gaseous Ir(CO)(NO), name: carbonyl(nitrosyl)iridium
functional: PBE0-D3(BJ)//ωB97X-D3(BJ)
remark: not checked against measurements; the double hybrid and the other functionals disagree
VIE: 8.91 eV
ionization energy (adiabatic): 8.65 eV
electron affinity (adiabatic): 1.58 eV

gaseous CF3CF2CHF2, name: 1,1,1,2,2,3,3-heptafluoropropane
functional: r2SCAN-D4//ωB97X-D3(BJ)
remark: this method's mean absolute error is over its lab check's limit
VIE: 12.07 eV

gaseous SnCl2(NCMe), name: (acetonitrile)dichlorotin
functional: ωB97M-V//ωB97X-D3(BJ)
remark: not checked against measurements
VIE: 9.53 eV
ionization energy (adiabatic): 8.50 eV
vertical electron affinity EA_v: 0.38 eV
adiabatic electron affinity (AEA) with the anion as a loose complex of fragments: 1.49 eV
E(neutral) − E(anion) at the optimised anion geometry (weakly bound fragments): 2.22 eV

gaseous MoCl3(PMe3)2, name: trichlorobis(trimethylphosphine)molybdenum
functional: PBE0-D3(BJ)//ωB97X-D3(BJ)
remark: not checked against measurements
VIE: 6.74 eV
ionization energy (adiabatic): 5.92 eV
vertical electron affinity EA_v: 1.19 eV
electron affinity (adiabatic): 1.63 eV
vertical detachment energy of the anion: 2.01 eV

gaseous LaH(vinyl)2, name: hydridodivinyllanthanum
functional: B2GP-PLYP-D3(BJ)//ωB97X-D3(BJ)
remark: not checked against measurements
VIE: 8.26 eV
adiabatic ionisation energy to the rearranged cation: 4.94 eV
vertical electron affinity EA_v: 0.43 eV
electron affinity (adiabatic): 0.55 eV
vertical detachment energy of the anion: 0.63 eV

gaseous Ga(vinyl)2, name: divinylgallium
functional: CCSD(T)//ωB97X-D3(BJ)
remark: not checked against measurements
VIE: 7.19 eV
ionization energy (adiabatic): 6.08 eV
vertical electron affinity EA_v: 0.83 eV
electron affinity (adiabatic): 1.34 eV
vertical detachment energy of the anion: 1.74 eV

gaseous H2NO, name: aminoxyl radical
functional: ωB97M-V//ωB97X-D3(BJ)
remark: not checked against measurements
VIE: 9.63 eV
ionization energy (adiabatic): 9.19 eV
electron affinity (adiabatic): 0.08 eV
vertical detachment energy of the anion: 0.66 eV

gaseous TaMeCl2, name: dichloro(methyl)tantalum
functional: PBE0-D3(BJ)//ωB97X-D3(BJ)
remark: not checked against measurements; a ground state's spin is unsure
VIE: 7.48 eV
ionization energy (adiabatic): 7.10 eV
vertical electron affinity EA_v: 0.87 eV
electron affinity (adiabatic): 0.97 eV
vertical detachment energy of the anion: 1.18 eV

gaseous POCl, name: chlorooxophosphorus
functional: CCSD(T)//ωB97X-D3(BJ)
remark: not checked against measurements
VIE: 11.27 eV
ionization energy (adiabatic): 11.03 eV
vertical electron affinity EA_v: 0.96 eV
electron affinity (adiabatic): 1.31 eV
vertical detachment energy of the anion: 1.57 eV

gaseous Ru(CO)3(PF3), name: tricarbonyl(trifluorophosphine)ruthenium
functional: B2GP-PLYP-D3(BJ)//ωB97X-D3(BJ)
remark: not checked against measurements
VIE: 8.69 eV
ionization energy (adiabatic): 7.80 eV
vertical electron affinity EA_v: 1.64 eV
electron affinity (adiabatic): 2.24 eV
vertical detachment energy of the anion: 2.84 eV

gaseous In(dmp), name: (3-dimethylaminopropyl)indium
functional: B2GP-PLYP-D3(BJ)//ωB97X-D3(BJ)
remark: not checked against measurements
VIE: 6.46 eV
ionization energy (adiabatic): 6.26 eV

gaseous SnMe(CF3), name: methyl(trifluoromethyl)tin
functional: B2GP-PLYP-D3(BJ)//ωB97X-D3(BJ)
remark: not checked against measurements
VIE: 9.02 eV
ionization energy (adiabatic): 8.57 eV
vertical electron affinity EA_v: 1.32 eV
electron affinity (adiabatic): 1.45 eV
vertical detachment energy of the anion: 1.51 eV

gaseous AlCl(OtBu), name: (tert-butoxo)chloroaluminium
functional: ωB97M-V//ωB97X-D3(BJ)
remark: not checked against measurements
VIE: 8.21 eV
adiabatic ionisation energy to the rearranged cation: 6.84 eV
vertical electron affinity EA_v: 1.47 eV
electron affinity (adiabatic): 2.04 eV
vertical detachment energy of the anion: 2.55 eV

gaseous MoMeF4, name: tetrafluoro(methyl)molybdenum
functional: PBE0-D3(BJ)//ωB97X-D3(BJ)
remark: not checked against measurements
VIE: 9.63 eV
vertical electron affinity EA_v: 1.86 eV
electron affinity (adiabatic): 2.67 eV
vertical detachment energy of the anion: 3.37 eV

gaseous V(OiPr), name: isopropoxovanadium
functional: PBE0-D3(BJ)//ωB97X-D3(BJ)
remark: not checked against measurements
VIE: 6.59 eV
ionization energy (adiabatic): 6.34 eV
vertical electron affinity EA_v: 0.49 eV
electron affinity (adiabatic): 0.57 eV
vertical detachment energy of the anion: 0.61 eV

gaseous As(CF3)2, name: bis(trifluoromethyl)arsenic
functional: PBE0-D3(BJ)//ωB97X-D3(BJ)
remark: not checked against measurements
VIE: 10.22 eV
adiabatic ionisation energy to the rearranged cation: 9.02 eV
vertical electron affinity EA_v: 2.25 eV
electron affinity (adiabatic): 2.46 eV
vertical detachment energy of the anion: 2.68 eV